Calculated properties

The [-12-10]-oriented step edge on the (10-10) face of Co (cobalt) (space group P6_3/mmc, #194) (one-layer step derived from non-reconstructed vicinal (40-41), 15.8 Å terraces capped by a narrowly spaced plane pair, energetically preferred edge termination at the PBEsol level, its lowest-coordination site being Co with 8 nearest neighbors) was studied in r2SCAN+rVV10 on rescaled PBEsol geometries (remark: this method missed its lab check), where its step formation energy per period equals 325 meV and its step formation energy per length equals 131.8 meV/Å. The open [11-2] step on the (111) surface of Ni (nickel) (space group Fm-3m, #225) (non-reconstructed (132) vicinal slab, 1 ML step height, 4.9 Å terrace width) was studied in LDA on rescaled PBEsol geometries (remark: the same calculation in r2SCAN+rVV10 missed its lab check), where its step formation energy per period equals 927 meV and its step formation energy per length equals 221.0 meV/Å. Within LDA on rescaled PBEsol geometries, the [1-10]-oriented step edge on the (110) face of Ir (iridium) (space group Fm-3m, #225) (non-reconstructed (5 5 -1) vicinal slab, 1 ML step height, 9.6 Å terrace width) (remark: the same calculation in r2SCAN+rVV10 missed its lab check; not converged with the slab's thickness or the k-mesh; the unreconstructed terrace may be unstable against steps) is found to have a step formation energy per period of -108 meV and a step formation energy per length of -40.0 meV/Å. The open step along [11-2] on the Ti-terminated (111) surface of TiN (titanium nitride) (space group Fm-3m, #225) ((243) vicinal surface, unreconstructed, single-layer step, terrace 8.9 Å, lowest-energy edge termination in PBEsol at midway chemical potentials, lowest-coordinated atom Ti with 3 neighbours, nonstoichiometric with +1 N per period w.r.t. bulk and terraces) was studied in LDA on rescaled PBEsol geometries (remark: the same calculation in r2SCAN+rVV10 missed its lab check; the unreconstructed terrace may be unstable against steps), where its step formation energy per period (chemical potentials midway between the pure elements' limits) equals -993 meV, its step formation energy per length (chemical potentials midway between the pure elements' limits) equals -194.0 meV/Å, its step formation energy per period (Ti-rich, at pure Ti's chemical potential) equals 1185 meV and its step formation energy per period (N-rich, at pure N's chemical potential) equals -3171 meV.